Task: estimate the TM result for Ni at the Pt position (site 1 of 4) in Pt9Zn2Sn (P4/mmm) (1 in 18) (remark: doubtful: it includes the strain energy of another functional's geometry).
Answer: ΔE_sub 0.16 eV